Calculated properties

With r2SCAN, we obtain for CoPd3Ge4 in Pm a log moment slope with log volume of 5.88 and a hydrostatic bulk modulus of 131 GPa.

Calculations on W2Mn5SiB2 in P4/mbm with r2SCAN yield a log moment slope with log volume of 4.51 and a hydrostatic bulk modulus of 268 GPa.